crystal; space group; case; theory; remark; result
added Cu atom in a-Ga2O3; -; charge +1, Fermi level at the gap centre, ⟨lowest-energy site⟩ averaged over the simulation cells; r2SCAN; "not checked against measurements; a learned potential made the glass; the glass settled further in some cells"; "incorporation energy with respect to bulk Cu -0.35 eV; E_sol (ref. free Cu atom) -4.25 eV"
amorphous Al2O3 with 7.2×10¹⁴ OH/cm²; -; "bis(ethylcyclopentadienyl)ruthenium adsorbed on a full inhibitor layer of acetylacetone (enol) (bound by Hacac + OH* → C5H7O2* + H2O; 3.6 per nm²), 1.11 nm² periodic slab model"; transition-state theory on HSE06-D3(BJ)//r²SCAN+rVV10; "not checked against measurements; crowded by its periodic images; one patch of a glass that a learned potential made; the slab has a lower form; with estimated vibrations"; "Arrhenius desorption activation energy of the intact molecule at 250 °C 0.65 eV; log10 of the first-order rate constant for molecular desorption in s⁻¹ at 150 °C 10.5; log10 of the first-order rate constant for molecular desorption in s⁻¹ at 250 °C 12.0; log10 of the first-order rate constant for molecular desorption in s⁻¹ at 350 °C 13.0"
amorphous multicomponent oxide with In, Ga and Zn cations in a mole ratio of 2:2:1; -; O atom (bonded to 2 In, 1 Ga and 1 Zn at 1.94 to 2.23 Å), undefected host, quenched structure no. 2; HSE06 on r²SCAN geometries; "such values missed their lab check; a learned potential made the glass"; oxygen-17 quadrupolar coupling C_Q -1.92 MHz
baddeleyite-type hafnium dioxide; -; P_Hf, charge 0, spin 1/2, about C1 symmetry, nucleus: Hf with 7 O at 2.03 to 2.23 Å, 3.44 Å from the atom with the most spin; PBEsol on HSE06 geometries; "this charge is never the stable one; the isotropic part lacks core polarization"; "isotropic component of the ¹⁷⁷Hf hyperfine tensor 14.6 MHz; ¹⁷⁷Hf anisotropic hyperfine parameter b (A∥ = a + 2b) 1.70 MHz"
reaction Ti(N(CH3)2)2Cl2* + Si* → Ti(N(CH3)2)2Cl* + SiCl* on Si-terminated C54-TiSi2(111); -; -; RPBE//rev-vdW-DF2; "this method puts whole depositions too far uphill; the surface itself rearranges"; surface reaction energy ΔE, each adsorbate in its own cell 0.27 eV
layered hexagonal GaN alloyed with Zn and Ta (4.17% and 2.08% of the cation sublattice, respectively), flat layers imposed; -; no applied stress, one SQS realization with cell contents Ga45Zn2TaN48; HSE06 on r²SCAN+rVV10 geometries; not checked against measurements; "ΔE_v relative to wurtzite (anion alignment) 0.36 eV; conduction band edge position relative to the wurtzite conduction band edge, aligned at the anions -0.01 eV"
reaction N(CH3)3* + O* → CH3N(CH2)CH3* + OH* on the Mo(110) surface; -; -; harmonic transition-state theory on rev-vdW-DF2; this method missed its lab check on barriers; "log₁₀(k_1/s⁻¹), forward step, per site with θ = 1 for each adsorbed reactant, T = 200 °C -1.1; log₁₀(k_1/s⁻¹), forward step, per site with θ = 1 for each adsorbed reactant, T = 300 °C 1.2; log₁₀(k_1/s⁻¹), forward step, per site with θ = 1 for each adsorbed reactant, T = 400 °C 2.9; common logarithm of the rate constant of the back reaction in s⁻¹ per site, at 300 °C and unit coverages 4.4"
gas-phase reaction Ti(SiCl3)(NMe2)3 → Ti(NMe2)3 + SiCl3; -; -; ωB97M(2)//PBE0-D3(BJ); not checked against measurements; BDE at 298 K 305.5 kJ/mol
α-cristobalite SiO2(101) surface with 4.9 single silanol groups per nm²; -; "C atom (in C12H15Hf; bonded to 3 C and Hf; one of 2 alike) of the adsorbed product of the step O-Hf(MeCp)2(OMe)* → O-HfH(MeCp)2* + H2C=O (earlier: Hf(MeCp)2Me(OMe) binds at O-H and loses Me as CH4), adsorbate coverage of 0.61 per nm²"; r²SCAN+rVV10; the product may have lower forms; "length of the shortest carbon–carbon bond 1.42 Å; longest C–C bond 1.49 Å; bond length d(C-Hf) 2.55 Å; vertical distance above the highest heavy atom of the adsorbate-free surface 3.0 Å"
an O vacancy with added 2 H near the interface of HfO2 on Si(001); -; 0.3 Å into the amorphous HfO2 from interface 1, the upper (001) face of Si against HfO2; HSE06; "one site in one model; a metastable level; the passivant doesn't stay bonded at the defect; its depth differs with its charge; this method missed its lab check"; energy of the +4/+3 charge transition level above the valence-band maximum of silicon 0.06 eV
carbon-bridged OSG (SiCOH) with bridging CH2:O = 1:3 (model Si32C16O48H32); -; one He atom, guest in the most stable position of one cell, its centre 2.79 Å from the nearest atom of the empty glass, nearest guest–host pair He–H at 2.80 Å; r²SCAN+rVV10; "not checked against measurements; the glass is a bond-switching model"; "binding energy of the dissolved species in the host (free gas as zero, negative if bound) -0.03 eV; solution-energy zero-point correction ΔE_ZPE 0.01 eV"
cubic boron monoarsenide; F-43m; Ti_B, neutral, 1 unpaired electron, Ti relaxed off the site, like an interstitial beside a vacancy, 1e20 defects/cm³, 300 K, relaxation-time approximation; PBEsol (partly with r²SCAN force constants) + T-matrix and Boltzmann transport; "the same calculation in r2SCAN missed its lab check; leaves out scattering by the defect's spin or reorientation; rough, as its electronic state depends on the k-points; sensitive to a small gap between the defect's levels"; "frequency up to which the spectral thermal conductivity integrates to 50% of κ_lat 1.1 THz; phonon MFP at 50% thermal conductivity accumulation 2400 nm"